According to r²SCAN+rVV10 with HSE06 band edges, R-3m LiRhO2(10-14) on F-43m InP(110), fit 2 has a valence offset (film less substrate) of -0.147 eV and a conduction offset (film less substrate) of 1.85 eV. According to r²SCAN, Hf5GaSn3 (space group P63/mcm, hexagonal) has a work of adhesion to MgO(001) by r2SCAN of 0.65 J/m². According to r²SCAN+rVV10, bilayer PdSeO3 has a work of separation of 0.404 J/m², a shear stiffness of 40.4 GPa/nm and a gap between the layers' outermost nuclei of 2.09 Å. According to r²SCAN+rVV10, SrZnF4(001) (I41/a) with a SiGe(110) (F-43m) overlayer has a work of separation of 1.01 J/m², a shortest distance across of 1.69 Å and an interface dipole of 0.994 eV. At the HSE06 with r²SCAN's spin-orbit shift level, PtSe2 on PtTe2 shows a theoretical lower sheet's gap of 0.646 eV and a theoretical upper sheet's gap of 1.74 eV. At the r²SCAN+rVV10 level, monolayer CdPSe3 stacked on monolayer Bi2Te3 shows a binding energy of 12.9 meV/Å², a spacing of 3.60 Å and an interface dipole of -0.0510 eV. At the r²SCAN+rVV10 level, InSe(0001) (R3m) with a MoS2(0001) (R3m) overlayer shows a work of separation of 0.267 J/m², a shortest distance across of 3.40 Å and an interface dipole of 0.0135 eV. At the r²SCAN+rVV10 with HSE06 band edges level, TmN(100) (Fm-3m) on WSe2(0001) (P63/mmc) (remark: 4f levels left out) shows a valence offset (film less substrate) of 0.737 eV and a conduction offset (film less substrate) of 0.256 eV. At the r²SCAN+rVV10 with HSE06 band edges level, a Ru(0001) contact to 1L-GaTe (remark: this method failed a lab check: a barrier's change between two contacts, against spectra) shows an electron barrier of 0.755 eV and a hole barrier of 1.37 eV. According to r²SCAN, the a-HfO2/CrNb interface (remark: a learned potential made the glass) has a work function of the parted electrode of 3.76 eV and a unrelaxed work of separation of 3.04 J/m². According to r²SCAN+rVV10 with HSE06 band edges, a Nb2CS2 contact to 1L-ZrSe3 (remark: this method failed a lab check: a barrier's change between two contacts, against spectra) has an electron barrier of 0.876 eV and a hole barrier of 0.348 eV. According to r²SCAN+rVV10, AgAlTe2(110) (I-42d) with a P2O5(100) (Pnma) overlayer has a work of separation of 0.0949 J/m², a shortest distance across of 2.02 Å and an interface dipole of -0.951 eV. According to r²SCAN+rVV10, Ag3PSe4(010) (Pmn21) with an Ag(111) (Fm-3m) overlayer (remark: this method failed a lab check: work of separation) has a work of separation of 0.977 J/m². According to r²SCAN+rVV10, the rock salt-structured HfC(110)–Zr(0001) interface has a work of separation of 4.97 J/m², a work of adhesion (at most twice the metal's surface energy) of 3.90 J/m², a contact angle of 0 degrees and a spacing of 2.02 Å. At the r²SCAN+rVV10 level, GeS(100) (Pnma) with a GaBO3(10-14) (R-3c) overlayer shows a work of separation of 0.381 J/m², a shortest distance across of 2.78 Å and an interface dipole of 0.154 eV. At the r²SCAN+rVV10 level, ZnWO4(111) (P2/c) with a CdTe(110) (F-43m) overlayer shows a work of separation of 0.375 J/m², a shortest distance across of 2.38 Å and an interface dipole of -0.691 eV. According to r²SCAN+rVV10, K2MgH4(001) (I4/mmm) with a TaSb2(20-1) (C2/m) overlayer has a shortest distance across of 3.41 Å and an interface dipole of 1.29 eV. At the r²SCAN+rVV10 level, the rock salt-structured LiCl(001)–Ag(001) interface shows a spacing of 3.08 Å. At the r²SCAN+rVV10 with HSE06 band edges level, monolayer W0.25Mo0.75Te2 stacked on monolayer MoTe2 (remark: this method failed a lab check: barrier for holes) shows a hole barrier from the lower sheet into the upper of -0.108 eV. According to a dielectric-dependent hybrid + spin-orbit coupling, the NaTaO3/Bi0.5La0.5AlO3 interface (substrate: Sr0.5Pb0.5GeO3(001)) (remark: this method failed a lab check: barrier for electrons) has an electron barrier from the first layer into the second of 0.319 eV. At the r²SCAN+rVV10 level, monolayer PtTeS stacked on monolayer HfSSe shows a binding energy of 14.6 meV/Å², a spacing of 3.32 Å and an interface dipole of 0.106 eV. At the r²SCAN+rVV10 with HSE06 band edges level, CsCuO(100) (Cmcm) on HfO2(110) (Fm-3m) shows a valence offset (film less substrate) of 2.17 eV and a conduction offset (film less substrate) of -1.08 eV. According to r²SCAN+rVV10, Sb2Se3(100) (Pnma) with a Ta(110) (Im-3m) overlayer (remark: this method failed a lab check: work of separation) has a work of separation of 2.57 J/m². According to r²SCAN+rVV10, BaF2(111) (Fm-3m) with a BaAgP(0001) (P63/mmc) overlayer has a work of separation of 0.376 J/m², a shortest distance across of 2.93 Å and an interface dipole of 0.728 eV. At the r²SCAN+rVV10 with HSE06 band edges level, AlF3(10-11) (R-3c) on Ga2O3(0001) (R-3c) shows a valence offset (film less substrate) of -2.50 eV and a conduction offset (film less substrate) of 3.61 eV. According to r²SCAN+rVV10 with HSE06 band edges, the cuprite-structured Cu2O(111)–Cu(111) interface has an electron barrier of 0.881 eV. At the r²SCAN+rVV10 with HSE06 band edges level, CdP2(110) (Pna21) on BiTaO4(010) (Pnna), coincidence cell 2 shows a valence offset (film less substrate) of 1.75 eV and a conduction offset (film less substrate) of -0.343 eV. According to r²SCAN, ZrFe4Si2 (space group Pnnm, orthorhombic) has a largest atomic moment of 2.58 μB, a magnetisation of 1.15 T, a size of the spin polarisation at Fermi level of 4 % and a lead of parallel spins over the best other order of 4 meV per magnetic atom. According to r²SCAN+rVV10, LaP(100) (Fm-3m) with a SrS(100) (Fm-3m) overlayer has a work of separation of 1.30 J/m², a shortest distance across of 3.01 Å and an interface dipole of -0.785 eV. According to r²SCAN+rVV10, Cu(111) (Fm-3m) with a TiAlN2(110) (P4/mmm) [rock salt (100)] overlayer, coincidence cell 2 has a work of separation of 1.89 J/m², a shortest distance across of 2.09 Å and a contact potential of -2.35 eV. At the r²SCAN+rVV10 with HSE06 band edges level, monolayer phosphorene stacked on monolayer HgI2 shows an electron barrier from the lower sheet into the upper of 0.0396 eV. At the r²SCAN+rVV10 with HSE06 band edges level, Co2Si(001) (Pnma) on top of MgNb2O6(010) (Pbcn) (remark: this method failed a lab check: a barrier's change between two metals on one substrate) shows an electron barrier of 1.11 eV and a hole barrier of 4.07 eV.